DFT results

DFT (r2SCAN) predicts that the (10-11) surface of NaYbS2 (R-3m) (ending in half a plane of S over half a plane of Yb, half a plane of S and Na) has a moment within spheres of topmost atoms (Yb) of 0.70 μB.
hybrid DFT (HSE06) gives S on the O site in monoclinic gallia a net spin moment (charge +2) of 0 μB and a net spin moment (charge 0) of 0 μB.
r2SCAN+rVV10 predicts that a (100)-oriented surface of BaLaAgTe2S (Cmcm, No. 63) (BaLaAgTe2S-terminated, with BaLaAgTe2S beneath) has a surface energy of 0.79 J/m².
PBE0 predicts that Y on Ge's site next to interstitial H in alpha-quartz GeO2 (P3121) (remark: the host may rearrange around Y_Ge–H_i(+2)) has a transition level above valence band (+2/+1) of 1.14 eV.